Simulation summary

Within r2SCAN, I2IrLa2 (P-3m1, No. 164) is found to have an average volume per atom of 36.1 Å³ per atom.
CuP31Si8Sn8Zn16 (P1, No. 1) was studied in r2SCAN, where its average volume per atom equals 20.7 Å³ per atom.